Computed values

DFT-r2SCAN gives CoRu3Sc2 (R-3m) a longitudinal wave speed cL in a polycrystal of 5.604 km/s, an isotropic aggregate VS of 2.546 km/s and a Debye temperature ΘD from the average sound velocity of 342.5 K.
PET-OMat-S (machine-learned potential) predicts that In4Ni (Im-3m) has a longitudinal wave speed cL in a polycrystal of 3.288 km/s, an isotropic aggregate VS of 1.569 km/s and a Debye temperature ΘD from the average sound velocity of 182.9 K.